Calculated properties

We ran r2SCAN on orthorhombic TiNiH3 (Cmcm) and found that its V/N is 6.8 Å³ per atom.